First-principles data

Compound, Space group, Theory, Incompressibility [GPa]
CaMnTi2O6, P42mc, r2SCAN+U, 186